First-principles data

PET-OMAD-S (machine-learned potential) run on O7ScSi2Y (C2, #5) finished: K_0 = 145 GPa
Stillinger-Weber (force field) run on ordered Zn0.75Hg0.25S (P-43m, #215) finished: volume = 21.2 Å³ per atom